First-principles data

## PdSc (Pm-3m)
r2SCAN results
ε_2^inter(3 eV): 4.2
ε_2^inter(5 eV): 14

## ordered ZrSb0.5P0.5 (P63/mmc)
r2SCAN results
ε_2^inter(3 eV): 19
ε_2^inter(5 eV): 8.9

## Mg5Zn6 (Cmmm)
r2SCAN results
ε_2^inter(3 eV): 7.7
ε_2^inter(5 eV): 1.6

## Al3Pt4ScCa2 (P-4m2)
r2SCAN results
ε_2^inter(3 eV): 8.0
ε_2^inter(5 eV): 6.2

## AlMoZr (Amm2)
r2SCAN results
ε_2^inter(3 eV): 17
ε_2^inter(5 eV): 8.8

## ZrPd6Zn (P4/mmm)
r2SCAN results
ε_2^inter(3 eV): 16
ε_2^inter(5 eV): 7.4

## ZnFe2Cr (Cmm2)
r2SCAN results
ε_2^inter(0.5 eV): 75
ε_2^inter(0.75 eV): 66
ε_2^inter(1 eV): 47
ε_2^inter(1.25 eV): 39
ε_2^inter(1.5 eV): 33
ε_2^inter(2 eV): 26

## Zn4Ni2La3 (C2/m)
r2SCAN results
ε_2^inter(3 eV): 8.2
ε_2^inter(5 eV): 5.2